Calculated properties

ZrCl4 adsorbed on GaN(0001), with three F for every four top Ga atoms, coverage 0.95 per nm², intact | r2SCAN+rVV10 (remark: the slab has an unscreened polarization field; a bond of the surface opens) | adsorption-induced deformation energy of the surface: 1.94 eV | E(adsorbate in adsorbed geometry) − E(relaxed free adsorbate): 1.48 eV | adsorbate-surface interaction energy E_int at the adsorbed geometry: -6.51 eV | nonlocal correlation contribution to the adsorption energy (dispersion): -0.54 eV | ZPE change on adsorption: 0.03 eV | highest normal-mode wavenumber of the adsorbate in the harmonic approximation: 420 cm^-1
CO/α-quartz SiO2(0001) (9.7 F nm⁻²), adsorbed without dissociation, 0.70/nm² | r2SCAN+rVV10 | adsorption-induced deformation energy of the surface: 0.01 eV | E(adsorbate in adsorbed geometry) − E(relaxed free adsorbate): 0.00 eV | adsorbate-surface interaction energy E_int at the adsorbed geometry: -0.16 eV | nonlocal correlation contribution to the adsorption energy (dispersion): -0.08 eV | ZPE change on adsorption: 0.02 eV | highest normal-mode wavenumber of the adsorbate in the harmonic approximation: 2203 cm^-1